Calculated properties

When Li2 Mg1 Se2 in R3m, rhombohedral is calculated with DD-RSH-CAM with spin-orbit coupling, the calculated band gap is 4.72 eV.

We ran HSE06 on In2GaAlSiTe4 in P1 and found that its calculated band gap is 1.92 eV.

We ran r²SCANh on Cs2 Cu1 O5 V1 in P2₁/m, monoclinic and found that its calculated band gap is 1.62 eV.

We ran r2SCAN on PbB6 in Pm-3m and found that its calculated band gap is 1.08 eV.

When As2 Cd3 Ga2 S1 Se2 in Imm2, orthorhombic is calculated with DD-r²SCANH with spin-orbit coupling, the calculated band gap is 1.37 eV.

We ran DD-r²SCANH with spin-orbit coupling on Al2 Ba1 O7 Sb2 in R32, rhombohedral and found that its calculated band gap is 5.68 eV.

When Co1 K1 Na2 O8 V2 in P-3m1, trigonal is calculated with HSE06, the calculated band gap is 3.98 eV.

We ran HSE06 on germanium(IV) sulfate in C2/c, monoclinic and found that its calculated band gap is 6.07 eV.

When ZnGe2O5 in Pmma is calculated with HSE06, the calculated band gap is 3.47 eV.

When scheelite zirconium germanate is calculated with HSE06, the calculated band gap is 5.78 eV.

When HfTeO4 in Pca21 is calculated with r²SCAN+D4, the calculated band gap is 3.68 eV.

When ordered In₀.₅Al₀.₅F₃ in P312, trigonal is calculated with r2SCAN, the calculated band gap is 6.02 eV.

We ran GW (G₀W₀@r²SCAN) on calciborite (calcium metaborate) and found that its calculated band gap is 9.19 eV.

When PbPtSe3 in R-3 is calculated with HSE06, the calculated band gap is 0.60 eV.

We ran PBEsol on Hf6 Hg1 Os5 in P4/mmm, tetragonal and found that its calculated band gap is 0.00 eV.

When Al2 Ge1 N4 Zn1 in I-42m, tetragonal is calculated with QSGW, the calculated band gap is 5.43 eV.

When ordered Mg₀.₅Cd₀.₅Cl₂ in P2/m, monoclinic is calculated with HSE06+D3, the calculated band gap is 5.37 eV.

We ran r2SCAN on O7 Si2 W1 in Pa-3, cubic and found that its calculated band gap is 3.55 eV.

When W2Se7 in P3 is calculated with DD-r²SCANH with spin-orbit coupling, the calculated band gap is 1.64 eV.

We ran HSE06 on Cd2HfNbO6 in R-3 and found that its calculated band gap is 3.49 eV.

We ran r²SCAN+D4 on F24 Ge4 Hg9 Lu2 in P-1, triclinic and found that its calculated band gap is 0.00 eV.

When Ag2CuO4 in P-1 is calculated with r²SCAN+U, the calculated band gap is 0.17 eV.

We ran HSE06 on Ba1 Bi1 In1 O6 Sr1 in P2₁, monoclinic and found that its calculated band gap is 1.84 eV.

When Ga7 Zn1 in Pm, monoclinic is calculated with r2SCAN, the calculated band gap is 0.00 eV.

When Fe1 Sb1 Se1 in P2₁/c, monoclinic is calculated with HSE06, the calculated band gap is 1.18 eV.

When ordered GaSe₀.₅S₀.₅ in P6₃mc, hexagonal is calculated with HSE06+D3, the calculated band gap is 1.92 eV.

We ran r²SCANh on sodium perrhenate in I4₁/a, tetragonal and found that its calculated band gap is 4.98 eV.

We ran HSE06+D3 on B1 S1 Se2 W1 in P3m1, trigonal and found that its calculated band gap is 1.08 eV.

When Rb2 Se4 Sn1 Zn1 in I-42m, tetragonal is calculated with r2SCAN, the calculated band gap is 2.26 eV.

When Hf1 O6 Si2 in C2/c, monoclinic is calculated with r2SCAN, the calculated band gap is 6.22 eV.

When Be4VS5 in P3m1 is calculated with HSE06, the calculated band gap is 2.44 eV.

When Co5 P1 Si9 in P-1, triclinic is calculated with r2SCAN, the calculated band gap is 0.00 eV.